Calculated properties

- grain-boundary Bi in bcc Mo, S3 (111)[1-10] symmetric tilt boundary, one segregated atom for every 0.69 nm² of boundary: DFT (r2SCAN) (remark: not checked against measurements) FS segregation energy with the solute staying at the site exposed by cleavage, substitutional site in bulk Mo as zero (negative = bound) -4.40 eV
- interfacial W in the Mo(110)/Si3N4(0001) coincidence interface (beta polymorph of Si3N4), one impurity atom per 1.05 nm², near-coincidence match of 15:2 surface cells, in-plane rotation 19.5°, misfit accommodated by straining Si3N4 3.6% and 1.5%: DFT (r2SCAN) (remark: not checked against measurements; an idealized interface, with no sites tried inside the Si3N4; the fracture surfaces are metastable; the parted face has a broken bond, near which the guest sits; includes a transfer of charge that parted faces wouldn't have) solute free-surface segregation energy, Si3N4 fracture surface vs bulk Mo substitutional site (negative if favourable) 0.27 eV